Calculated properties

r²SCAN run on LiCuIn2Se4 (space group No. 82), (110) face finished: surface energy = 0.79 J m⁻²
r2SCAN+rVV10 run on ZnBeTe2 (space group No. 115), (112) face finished: surface energy = 0.49 J m⁻²
r²SCAN run on Na5Gd4Si4O16F (space group No. 82), (100) face finished: surface energy = 0.85 J m⁻²
r²SCAN run on LiNbO3-type zinc metastannate, (11-20) face finished: surface energy = 1.57 J m⁻²